We ran DFT-r2SCAN on Mo2Ge (P-31m) (remark: doubtful: it relaxed to a cell whose proportions differ from the given one's by over 8%) and found that its ΔE_f is 0.4 eV/atom.
We ran DFT-PBEsol on InGaPAs (P2221) and found that its ΔE_f is -0.3 eV/atom.
When indium(III) phosphate (I41/amd) is calculated with N12, the ΔE_f is -2.0 eV/atom.
When TaRhFe (P63/mmc) is calculated with DFT-PBEsol, the ΔE_f is -0.3 eV/atom.
When half-Heusler LiAlSn (F-43m) is calculated with PET-MAD-S 1.6 (machine-learned potential), the ΔE_f is -0.2 eV/atom.
We ran rVV10 on W3SSe5 (P3m1) and found that its ΔE_f is -0.3 eV/atom.
When MgSc2CAs (P4/mmm) is calculated with DFT-HSE06, the ΔE_f is -0.8 eV/atom.
When TaNbW3 (I4mm) is calculated with DFT-PBEsol, the ΔE_f is -0.1 eV/atom.
We ran LAK on Ir3PtGe4 (P4/mmm) (remark: doubtful: it includes the strain energy of another functional's geometry) and found that its ΔE_f is 0.1 eV/atom.
When BaCaF4 (Cmcm) is calculated with DFT-r2SCAN, the ΔE_f is -4.1 eV/atom.
We ran BLYP+SOC on Fr4CuBr3 (Cmmm) and found that its ΔE_f is -1.3 eV/atom.
We ran DFT-HSE06 on LaRh2Si2N (I4/mmm) and found that its ΔE_f is -1.3 eV/atom.
When Nb5Ga (Cmmm) is calculated with PET-OMAD-S (machine-learned potential), the ΔE_f is -0.1 eV/atom.
When Sr2ZnAgP2 (P-6m2) is calculated with r2SCAN-L, the ΔE_f is -0.7 eV/atom.
We ran DFT-r2SCAN on K3Br2ClF6 (C2/m) and found that its ΔE_f is -1.9 eV/atom.
We ran SCAN+rVV10 on Sc3NbO (Pm-3m) and found that its ΔE_f is -1.2 eV/atom.
We ran PET-OMAD-S (machine-learned potential) on ordered Cd0.6Hg0.4Te (I-4m2) and found that its ΔE_f is -0.3 eV/atom.
When Hf5SnSe12 (F222) is calculated with DFT (LDA) (remark: doubtful: it includes the strain energy of another functional's geometry), the ΔE_f is -1.1 eV/atom.
We ran PET-OMat-S (machine-learned potential) on HfTi2Fe3Al6 (Imm2) and found that its ΔE_f is -0.3 eV/atom.
When RbMgAgTe2 (I-4m2) is calculated with DFT (LDA), the ΔE_f is -0.8 eV/atom.
When ZrRu6Si4 (P-6m2) is calculated with MACE-MPA-0 (machine-learned potential), the ΔE_f is -0.6 eV/atom.
We ran mBEEF on Hf5GeN8 (R-3m) and found that its ΔE_f is -1.4 eV/atom.
When Cd5S2Se3 (R3m) is calculated with DFT-PBEsol, the ΔE_f is -0.6 eV/atom.
When W2IrNi (P4/mmm) is calculated with WC, the ΔE_f is -0.1 eV/atom.